r2SCAN+rVV10 gives the Pd-Au-Bi compound PdAuBi6 (R-3) a width of hyperbolic range of 0.00 eV and a mean interband ε2 from 800 to 2500 nm of 78. r2SCAN+rVV10 predicts that C12H24B2F8Na5NdO21 (R32) has an electrons per atom (filled shells, Nd 5d) of 1.2, a band centre from the valence band top (filled shells, Nd 5d) of -3.55 eV, an electrons per atom (filled shells, H 1s) of 0.5, a band centre from the valence band top (filled shells, H 1s) of -5.62 eV, an electrons per atom (filled shells, B 2p) of 0.8 and a band centre from the valence band top (filled shells, B 2p) of -6.29 eV. r2SCAN shifted to the HSE06 gap gives NaNpO5P (C2/c) an onset of direct absorption at 1 per μm of 3.49 eV, a calculated onset above band gap of 0.28 eV, an onset of direct absorption at 10 per μm of 3.79 eV, a direct absorption at 589 nm of 0.00 per μm and an efficiency of an ideal solar cell 0.5 μm thick by direct absorption of 1.4 %. r2SCAN predicts that Y3Pd4P4 (Immm) has a mean Bader charge (Y) of 1.77 e, a mean Bader charge (Pd) of -0.35 e and a mean Bader charge (P) of -0.98 e. r2SCAN gives the Li-Nd-Sn compound LiNdSn (P63mc) a unscreened plasma energy of free electrons of 1.64 eV, a least unscreened plasma energy over polarisations of 1.46 eV, a lowest plasmon of 12.54 eV, a sunlight absorbed by an opaque piece of 54 %, a daylight through a 10 nm film of 33 % and a width of hyperbolic range of 0.00 eV. r2SCAN gives the Sc-Au-In compound Sc4Au2In5 (P2/m) an absorption of a small sphere in water (400 to 700 nm) of 17 μm²/μm³ and an absorption of a small sphere in water (700 to 1350 nm) of 5.5 μm²/μm³. r2SCAN predicts that lithium indium uranium selenide (Li3InU3Se8) (R-3m) has a field gradient Vzz (Li) of 0.03 ×10²¹ V/m², a field gradient Vzz (In) of -1.14 ×10²¹ V/m², a field gradient's asymmetry (In) of 0.00, a quadrupole coupling size (In) of 21.4 MHz and a highest NQR line (In) of 3.56 MHz. r2SCAN predicts that LiCm2RuO6 (P21/c) has an effective density of valence states at 300 K of 1.6e+20 per cm³, a distance to the next valence band of its spin of 0.00 eV and a distance to the valence top of the other spin of 0.07 eV.